Calculated properties

ωB97M-V/SMD//B3LYP-D4 run on first transition state in the aqueous oxidation of the Si-Si bond of SiH(OSiH3)(SiH3)-SiH3 (a cluster model of silicon's native oxide) by peracetic acid, 3 further explicit waters, etchant at 1 mol/L, multistep oxidation; at this point: Si-O forms and 2 H transfers finished: Si-Si Wiberg bond order (bond to the leaving group) = 0.95, intrinsic atomic orbital charge on the central Si = 0.70 e, intrinsic atomic orbital charge on the leaving Si = 0.34 e, Si-O Wiberg bond order (forming bond) = 0.30
ωB97M-V/SMD//B3LYP-D4 run on the first transition state in the aqueous oxidation of the Si-Si bond of Si(SiH3)(OH)2-SiH3 (a cluster model of silicon) by H2O2 with HF, 3 further explicit waters, etchant at 1 mol/L, its parts already together, multistep oxidation; at this point: Si-O forms and H transfer finished: Si-Si Wiberg bond order (bond to the leaving group) = 0.90, intrinsic atomic orbital charge on the central Si = 1.08 e, intrinsic atomic orbital charge on the leaving Si = 0.31 e, Si-O Wiberg bond order (forming bond) = 0.28
ωB97M-V/SMD//B3LYP-D4 run on intermediate in the aqueous oxidation of the Si-Si bond of SiH2(OH)-SiH2PH2 (a cluster model of phosphorus-doped silicon) by peracetic acid, 3 further explicit waters, etchant at 1 mol/L, multistep oxidation; at this point: adduct finished: Si-Si Wiberg bond order (bond to the leaving group) = 0.86, intrinsic atomic orbital charge on the central Si = 0.93 e, intrinsic atomic orbital charge on the leaving Si = 0.30 e
ωB97M-V/SMD//B3LYP-D4 run on first transition state in the aqueous cleavage of the Si-Si bond of Si(OH)3-SiH3 (a cluster model of silicon) by HF2⁻, 3 further explicit waters, etchant at 1 mol/L, associative path; at this point: Si-F forms finished: Si-Si Wiberg bond order (bond to the leaving group) = 0.89, intrinsic atomic orbital charge on the central Si = 1.55 e, intrinsic atomic orbital charge on the leaving Si = 0.28 e, Si-F Wiberg bond order (forming bond) = 0.17
ωB97M-V/SMD//B3LYP-D4 run on first transition state in the aqueous cleavage of the Si-Si bond of Si(SiH3)2(OH)-SiH3 (a cluster model of silicon) by HF, 1 further explicit water, etchant at 1 mol/L, associative path; at this point: Si-F forms and H transfer finished: Si-Si Wiberg bond order (bond to the leaving group) = 0.96, intrinsic atomic orbital charge on the central Si = 0.53 e, intrinsic atomic orbital charge on the leaving Si = 0.40 e, Si-F Wiberg bond order (forming bond) = 0.16
ωB97M-V/SMD//B3LYP-D4 run on second transition state in the aqueous cleavage of the Si-Si bond of SiF3-Si(SiH3)3 (a cluster model of silicon) by OH⁻, 3 further explicit waters, etchant at 1 mol/L, associative path; at this point: Si-Si breaks finished: Si-Si Wiberg bond order (bond to the leaving group) = 0.21, intrinsic atomic orbital charge on the central Si = 2.02 e, intrinsic atomic orbital charge on the leaving Si = -0.52 e
ωB97M-V/SMD//B3LYP-D4 run on Si(SiH₃)₂F-SiH₃(aq), bond at the dash intact, prior to any attack finished: Si-Si Wiberg bond order (bond to the leaving group) = 0.97, intrinsic atomic orbital charge on the central Si = 0.55 e, intrinsic atomic orbital charge on the leaving Si = 0.38 e, HOMO energy = -9.659 eV, LUMO energy (may be a diffuse state) = 0.557 eV
ωB97M-V/SMD//B3LYP-D4 run on the intermediate in the aqueous oxidation of the Si-Si bond of Si(OH)3-SiH3 (a cluster model of silicon) by HO2⁻, 3 further explicit waters, etchant at 1 mol/L, multistep oxidation; at this point: adduct finished: Si-Si Wiberg bond order (bond to the leaving group) = 0.83, intrinsic atomic orbital charge on the central Si = 1.52 e, intrinsic atomic orbital charge on the leaving Si = 0.26 e